{"compound": "4H-SiC", "space_group": "P63mc", "system": "Gd on Si's site, 4H polytype, quasi-cubic (k) Si site, charge -1, no free-carrier scattering, 1e20 defects/cm³, averaged over directions", "method": "PBEsol (partly with r²SCAN force constants) + T-matrix and Boltzmann transport", "remark": "the same calculation in r2SCAN missed its lab check on dopants that give free carriers; the defect's scattering is probably a little low; from a small supercell, whose images affect the defect strongly", "lattice contribution to the thermal conductivity at 200 K [W/mK]": 164, "lattice contribution to the thermal conductivity at 400 K [W/mK]": 102, "lattice contribution to the thermal conductivity at 600 K [W/mK]": 76.6}
{"compound": "the gas-phase dissociative electron attachment e⁻ + WHCl4 → WCl4 + H⁻", "method": "PBE0-D3(BJ)//ωB97X-D3(BJ)", "remark": "not checked against measurements", "thermochemical threshold at 0 K [eV]": 1.25}
{"compound": "BCl2 + SiCl4 abstraction channel of the gas-phase BCl3 + SiCl3 reaction", "method": "ωB97X-D3(BJ)", "length of the newly formed Si–Cl bond in the second product [angstrom]": 2.02, "Mayer bond order (MBO) of the newly formed Si–Cl bond in the second product": 1.25, "charge on the silicon centre in the second product by Hirshfeld partitioning [e]": 0.34}
{"compound": "gaseous Si(NCO)", "system": "name: (isocyanato)silicon", "method": "ωB97X-D3(BJ)", "zero-point vibrational energy [eV]": 0.364, "lowest vibrational frequency in the harmonic approximation [cm⁻¹]": 84, "maximum harmonic vibrational wavenumber [cm⁻¹]": 2372}
{"compound": "Mo(CO)3(ads) → Mo(CO)2(ads) + CO(ads) on Mo(321)", "method": "r²SCAN+rVV10//rev-vdW-DF2", "remark": "the same calculation in rev-vdW-DF2 missed its lab check", "forward activation barrier from the adsorbed reactant [eV]": 0.44}
{"compound": "wurtzite GaN", "system": "boron–fluorine complex (B(Ga)–F(N)), charge 0, atom: F with 1 B at 1.44 Å, part of the defect", "method": "r²SCAN ΔSCF", "remark": "such values missed their lab check, which had only other elements", "F 1s core-level binding energy shift relative to substitutional F on the N site in charge state +2 [eV]": -1.49, "initial-state term of ΔEB(F 1s) (reference: F on the N site, defect charge +2) [eV]": -1.99, "final-state contribution to the F 1s core-level shift relative to F on the N site in charge state +2 [eV]": 0.50}
{"compound": "RuAl", "space_group": "Pm-3m", "system": "free-standing 1.12 nm thick (111) film, 13 atomic layers, both faces Al-terminated", "method": "r2SCAN", "relaxed d_1,2 (top layer = 1) [angstrom]": 0.671, "relaxed d_2,3 (top layer = 1) [angstrom]": 0.919, "relaxed d_3,4 (top layer = 1) [angstrom]": 0.861}
{"compound": "an isolated pair of neutral Y and Ir atoms", "system": "lowest electronic state found, head-on collision, by centre-of-mass energy", "method": "scalar-relativistic MP2", "remark": "not checked against measurements; lacks spin-orbit coupling, which matters here; far from CCSD(T), as second order isn't enough", "turning-point distance for a collision energy of 1 eV [angstrom]": 1.650, "turning-point distance for a collision energy of 3 eV [angstrom]": 1.616, "turning-point distance for a collision energy of 10 eV [angstrom]": 1.525}
{"compound": "zinc blende Si0.5Ge0.5", "system": "chromium at the silicon position (Cr(Si)), an ordered alloy, net spin 2 μB at charge 0 and 3 μB at charge -1", "method": "r2SCAN", "remark": "may be a broken-symmetry spin state; the carrier changes its orbital on the way; such barriers missed their lab check, and real ones can be far lower", "nonradiative electron capture barrier in the Marcus approximation, charge state 0 before capture [eV]": 0.03, "Eb (Marcus), hole capture, q = -1 [eV]": 0.65}
{"compound": "lanthanum and fluorine co-doped monoclinic HfO2 (P21/c) with cation-site and anion-site dopant fractions of 6.25% and 3.12% respectively", "system": "stress-free, one quasi-random Hf30La2O62F2 cell", "method": "r2SCAN", "remark": "not checked against measurements", "energy relative to the polar orthorhombic Pca2_1 phase [meV per formula unit]": -41.6}
{"compound": "Ni5Al3", "space_group": "Cmmm", "system": "with the a axis shorter than b", "method": "r2SCAN", "remark": "not checked against measurements", "ballistic conductance per unit area across the (001) plane [×10¹⁵ S/m²]": 0.654, "ballistic conductance per unit area across the (100) plane [×10¹⁵ S/m²]": 0.663, "ballistic conductance per unit area across the (010) plane [×10¹⁵ S/m²]": 0.450, "ballistic conductance per unit area across the (110) plane [×10¹⁵ S/m²]": 0.580, "ballistic conductance per unit area across the (101) plane [×10¹⁵ S/m²]": 0.643, "ballistic conductance per unit area across the (011) plane [×10¹⁵ S/m²]": 0.624}
{"compound": "P21/c ZrO2 with 6.25% of the cations replaced by Sr, charge-balanced by O vacancies at 3.12% site concentration", "system": "clamped to the polar phase's (001) plane at -2% biaxial strain, in its own lowest orientation, one quasi-random Zr30Sr2O62 cell", "method": "r²SCAN+rVV10", "effective coordination number of Sr": 5.5, "average bond length of Sr [angstrom]": 2.397, "effective coordination number of Zr": 6.4, "average bond length of Zr [angstrom]": 2.118, "effective coordination number of O": 3.3, "average bond length of O [angstrom]": 2.123}
{"compound": "bare TiN(100) slab", "system": "MoCl5 adsorbed on a full inhibitor layer of ethanol (bound by EtOH → C2H5O* + ½ H2; 6.7 per nm²), less one molecule per cell,, 1.78 nm² cell, gas at 10 Pa", "method": "transition-state theory on r²SCAN+rVV10", "remark": "not checked against measurements; with estimated vibrations", "log10(equilibrium coverage) of the molecularly adsorbed species at 400 °C, as a fraction of sites and with reactions neglected": 0.0}
{"compound": "cubic AlAs", "system": "barium at the aluminum position (Ba(Al))", "method": "HSE06", "remark": "not checked against measurements", "maximum stable charge state, q_max [e]": 1, "lowest stable charge state [e]": -1}
{"compound": "amorphous In-Ga-Zn oxide (In:Ga:Zn = 4:2:3)", "system": "In atom (neighbours O at 2.05, 2.07, 2.14, 2.17 and 2.32 Å; nearest metal Ga at 3.02 Å; 2.72 Å from the defect) at interstitial H (charge +1; as a hydroxyl; nearest metals Zn at 2.3 Å, Zn at 2.4 Å, In at 2.7 Å, In at 2.8 Å and Ga at 2.9 Å)", "method": "HSE06 ΔSCF on r²SCAN geometries", "remark": "not checked against measurements; a learned potential made the glass; the structure isn't a minimum in HSE06; includes a lasting rearrangement of the glass; without the cell's charged background, about 0.2 eV higher per unit of positive charge", "ΔEB(In 3d) with respect to the pristine-film In average [eV]": 0.35}
{"compound": "ZB AlN containing 8.33% calcium and 4.17% tantalum (cation basis)", "system": "stress-free, one quasi-random Al42Ca4Ta2N48 cell", "method": "HSE06 on r²SCAN+rVV10 geometries", "remark": "not checked against measurements", "relative energy with respect to the wurtzite phase [meV per formula unit]": 109.3}
{"compound": "HfO2", "space_group": "Pca2_1", "system": "Au(i) migration, path: the lowest for long-range travel along one line, charge +3", "method": "r2SCAN", "remark": "a rival form or path lies close; not checked against measurements", "lowest principal component of the activation elastic dipole tensor, transition state minus the orientation average of the ground state (positive if the crystal expands) [eV]": -16.9, "intermediate principal component of the activation elastic dipole, saddle point minus orientation-averaged ground state (positive if it expands the crystal) [eV]": -0.3, "max. principal value of the migration dipole tensor, transition state minus orientational average of the ground state (> 0 for expansion) [eV]": 19.4}
{"compound": "α-Al2O3", "space_group": "R-3c", "system": "germanium–hydrogen complex (Ge(Al)–H(i)), charge +1, spin 1/2, about C1 symmetry, nucleus: O with 3 Al at 1.85 to 1.96 Å and 1 Ge at 2.14 Å, 2.14 Å from the atom with the most spin", "method": "HSE06", "remark": "this charge is never the stable one", "¹⁷O A-tensor eigenvalue of smallest magnitude [MHz]": -55.2, "¹⁷O HFC principal value Aii (second largest in magnitude) [MHz]": -55.3, "¹⁷O A-tensor eigenvalue of largest magnitude [MHz]": -97.2, "core correction A1c to the ¹⁷O Fermi-contact hyperfine coupling [MHz]": 10.5}
{"compound": "gas-phase reaction InMe(NH2)2 → InMe(NH2) + NH2", "method": "ωB97M-V//PBE0-D3(BJ)", "remark": "not checked against measurements", "bond dissociation enthalpy, ΔH_298 [kJ/mol]": 312.5, "Gibbs free energy change of the reaction at 298 K and 1 bar [kJ/mol]": 263, "Gibbs free energy change of the reaction at 500 K and 1 bar [kJ/mol]": 229, "Gibbs free energy change of the reaction at 700 K and 1 bar [kJ/mol]": 196}
{"compound": "WF4 adsorbed on W(110)", "method": "r²SCAN+rVV10//rev-vdW-DF2", "remark": "the same calculation in rev-vdW-DF2 missed its lab check on binding energies", "harmonic Gibbs free energy of adsorption at 10 Pa and 200 °C [eV]": -3.48, "harmonic Gibbs free energy of adsorption at 10 Pa and 300 °C [eV]": -3.20, "harmonic Gibbs free energy of adsorption at 10 Pa and 400 °C [eV]": -2.93}
{"compound": "amorphous In-Ga-Zn-O (In:Ga:Zn = 1:2:1)", "system": "O atom (neighbours Zn at 1.98 Å (which has 5 O), Ga at 2.01 Å (5 O), In at 2.18 Å (5 O), In at 2.25 Å (5 O); 2.79 Å from the defect) at an O vacancy (charge +2; the missing O was bonded to 3 In; nearest metals In at 2.3 Å, In at 2.5 Å, In at 2.7 Å, Ga at 3.3 Å and Ga at 3.9 Å), 1 eV broadening, energy scale calibrated to ZnO's measured peak", "method": "r²SCAN with a full core hole", "remark": "such values missed their lab check; a learned potential made the glass", "photon energy of the 5th of 5 absorption maxima at the oxygen K edge [eV]": 542.7}
{"compound": "AlMe2Cl adsorbed on bare monoclinic ZrO2(-111)", "system": "coverage 0.75 per nm², intact", "method": "HSE06-D3//r²SCAN+rVV10", "remark": "not checked against measurements", "adsorption energy referenced to half a gas-phase [AlMe2Cl]2 molecule [eV]": -2.32}
{"compound": "gas-phase reaction GaH2(NCO) → GaH + HNCO", "method": "transition-state theory on CCSD(T)//PBE0-D3(BJ)", "remark": "not checked against measurements", "log10 of the high-pressure-limit rate constant in s⁻¹ at 200 °C": -14.0, "log10 of the high-pressure-limit rate constant in s⁻¹ at 300 °C": -9.2, "log10 of the high-pressure-limit rate constant in s⁻¹ at 400 °C": -5.7}
{"compound": "two-atom system of uncharged C and Bi in free space", "system": "lowest electronic state found", "method": "scalar-relativistic r²SCAN", "E(HOMO) at a distance of 0.2 Å [eV]": -2.53, "E(HOMO) at a distance of 0.25 Å [eV]": -2.57, "E(HOMO) at a distance of 0.3 Å [eV]": -2.43, "E(HOMO) at a distance of 0.35 Å [eV]": -2.47, "E(HOMO) at a distance of 0.4 Å [eV]": -2.68, "E(HOMO) at a distance of 0.45 Å [eV]": -2.91}
{"compound": "gas-phase reaction Ru(C6H6) + C6H5OH → RuH(OC6H5)(C6H6)", "system": "second reactant: a molecular model of a phenolic hydroxyl; surface modeled: an oxidised carbon mask, or a resist", "method": "PBE0-D3(BJ)//ωB97X-D3(BJ) (ωB97X-V for some structures)", "remark": "not checked against measurements", "molar reaction enthalpy ΔrH at T = 298 K [kJ/mol]": -165.3}
{"compound": "Ir(111) with 1.0 Cl per nm² on its terrace", "system": "etch step *Ir + *Cl → IrCl(g) (the Ir is an adatom, and takes Cl from the terrace), 1.02 nm² cell", "method": "r²SCAN+rVV10", "remark": "not checked against measurements; the open-shell product is less sure", "ΔEr for forming the separated products [eV]": 4.88, "desorption energy of the gaseous reaction product [eV]": 5.26, "desorption energy of the gas-phase product from its most stable adsorbed configuration found [eV]": 5.92}
{"compound": "clean (111) facet of Cu", "system": "reaction Hf(NO3)4 → HfN4O12* (with its ring open) at a full inhibitor layer of acetic acid (bound by AcOH → C2H3O2* + ½ H2; 6.7 per nm²), 1.48 nm² cell", "method": "r²SCAN+rVV10", "remark": "an unconfirmed saddle; the inhibitors move aside, over an unknown barrier", "qB(reacting N, TS) from Bader charge analysis [e]": 0.65, "qB(reacting O, TS) from Bader charge analysis [e]": -0.78}
{"compound": "aqueous-phase scission of the aluminum–oxygen bond in Al(OH)F(H2O)-OAl(OH)2(H2O) (a molecular model for Al2O3) by the HF2⁻ ion", "system": "3 further explicit waters, etchant at 1 mol/L, a path on which the metal first binds the new group", "method": "PBE0-D3(BJ)/SMD//B3LYP-D4", "remark": "this method missed its lab check; the metal has fewer neighbors than in many solids, so may react far more easily than its film; the metal may hold too few waters; ωB97M-V's barriers on metals are below measured ones; forms with a further bridge, which can be much lower, were left out", "effective activation Gibbs energy at 25 °C (maximum rise above the lowest preceding minimum, reactants included) [kJ/mol]": 35.2, "log10 k (Eyring, per bond, k in s⁻¹, 25 °C, 1 M etchant)": 6.6}
{"compound": "H/Si(001)-(2×1) surface subjected to −1.5% in-plane biaxial strain", "system": "neutral Sb atom on Si's site, 2.29 nm² cell", "method": "r²SCAN+rVV10", "remark": "a state is metallic, and so sensitive to the k-mesh", "mean length of the Sb atom's bonds to the host (in the top atomic layer) [Å]": 2.59, "mean length of the Sb atom's bonds to the host (in the third atomic layer (between the dimer rows)) [Å]": 2.57, "mean length of the Sb atom's bonds to the host (in the third atomic layer (under a dimer row)) [Å]": 2.54, "mean length of the Sb atom's bonds to the host (in the fourth atomic layer (between the dimer rows)) [Å]": 2.57, "mean length of the Sb atom's bonds to the host (in the fourth atomic layer (under a dimer row)) [Å]": 2.52, "mean length of the Sb atom's bonds to the host (in the sixth atomic layer) [Å]": 2.54}
{"compound": "C54 TiSi2(001) with one adsorbed O atom per cell", "system": "157 Å² surface cell, with a the shortest axis and c the longest", "method": "r²SCAN + Boltzmann transport", "remark": "this method missed its lab check on pure metals; the bare face reconstructs in this cell", "diffuse scattering fraction 1 - p (0 for specular scattering)": 0.562, "excess resistivity × film thickness per surface, thick-film limit, mean over current directions [μΩ cm nm]": 9.24, "Δρ·d per surface, thick-film limit, I ∥ [100] [μΩ cm nm]": 9.20, "Δρ·d per surface, thick-film limit, I ∥ [010] [μΩ cm nm]": 9.28, "diffuse scattering cross-section per defect, σ_diff [Å²]": 47.1, "Δ(ρt) relative to the clean surface, per defect per nm² [μΩ cm nm]": 7.73}
{"compound": "non-crystalline Ga2O3", "system": "O atom (bonded to 3 Ga at 1.81 to 2.06 Å), defect-free, quenched sample 1", "method": "r²SCAN with semicore states", "remark": "such values missed their lab check; a learned potential made the glass", "nuclear quadrupole coupling constant C_Q of ¹⁷O [MHz]": 5.46}
{"compound": "HI adsorbed on Si-terminated ZrSi2(021) (axes c < a < b)", "method": "rev-vdW-DF2", "remark": "this method missed its lab check", "Ead (negative = bound) [eV]": -0.49}